Simulation summary

* In₅AlPNAs₃Sb in #1: r2SCAN average distance from N to its 4 nearest neighbors 2.212 Å
* Al₃GaIn₂P₃N₃ in #8: PBE average distance from N to its 4 nearest neighbors 2.045 Å, average distance from P to its 4 nearest neighbors 2.436 Å
* In2Ga4AsN5 in Cm: PBE average distance from N to its 4 nearest neighbors 2.092 Å, average distance from As to its 4 nearest neighbors 2.380 Å